DFT results

wurtzite ZnO (P6_3mc), As dopant on a Zn site (As_Zn), q = +3, defect density 1×10²⁰ cm⁻³, without phonon-carrier scattering; HSE06 (partly with r2SCAN force constants) + T-matrix and Boltzmann transport (remark: the same calculation in r2SCAN missed its lab check on dopants that give free carriers; the defect's scattering is probably a little low); lattice thermal conductivity at 300 K (perpendicular to c) 28.1 W/(m K); lattice thermal conductivity at 300 K (along c) 27.2 W/(m K)
3C-SiC (F-43m), Cr dopant on a C site (Cr_C), Q = +1 e, N_unpaired = 3, Cr shifted off the lattice site (quasi-interstitial with adjacent vacancy), free-carrier scattering omitted, N_defect = 1 x 10^20 cm^-3; r2SCAN + T-matrix and Boltzmann transport (remark: this method missed its lab check on dopants that give free carriers; the defect's scattering is probably a little low; leaves out scattering by the defect's spin or reorientation; may not be converged in the phonon mesh); lattice thermal conductivity at 300 K (free paths limited by boundaries to 20 nm) 25.6 W/(m K); lattice thermal conductivity at 300 K (free paths limited by boundaries to 100 nm) 48.6 W/(m K); lattice thermal conductivity at 300 K (free paths limited by boundaries to 1000 nm) 75.3 W/(m K)
C (Fd-3m), substitutional O impurity (O_C), charge state -1, 1 unpaired electron, free-carrier scattering neglected, defect concentration 1 × 10²⁰ cm⁻³; HSE06 (partly with r2SCAN force constants) + T-matrix and Boltzmann transport (remark: the same calculation in r2SCAN missed its lab check on dopants that give free carriers; leaves out scattering by the defect's spin or reorientation; rough, as its spin state depends on the k-points); lattice thermal conductivity at 300 K (free paths limited by boundaries to 20 nm) 63.3 W/(m K); lattice thermal conductivity at 300 K (free paths limited by boundaries to 100 nm) 167 W/(m K); lattice thermal conductivity at 300 K (free paths limited by boundaries to 1000 nm) 338 W/(m K)
zinc-blende AlP (F-43m), Si dopant on an Al site (Si_Al), q = +1, defect density 1×10²⁰ cm⁻³, without phonon-carrier scattering; r2SCAN + T-matrix and Boltzmann transport (remark: this method missed its lab check on dopants that give free carriers; the defect's scattering is probably a little low); lattice thermal conductivity at 300 K (free paths limited by boundaries to 20 nm) 13.2 W/(m K); lattice thermal conductivity at 300 K (free paths limited by boundaries to 100 nm) 31.8 W/(m K); lattice thermal conductivity at 300 K (free paths limited by boundaries to 1000 nm) 62.6 W/(m K)